DFT results

* zirconium tungstate (P-3m1), sheet, layer number N = 1: DFT (LDA) ionization potential (IP) 9.06 eV
* HfPd2Cu, (100) film, ~8 Å slab cut parallel to the {110} planes of the tetragonal parent structure: hybrid DFT (HSE06) electron work function 4.12 eV
* Ni6AgS8 (R-3), neutral S interstitial, 30-atom cell: DFT-PBEsol N(E) within ~0.4 eV of EF 0.562 states/eV per atom
* Pu4S3OF4 (I-42m): hybrid DFT (HSE06) (remark: doubtful: the result may have an error that comes from the set-up or the analysis) maximum local spin moment 4.472 μB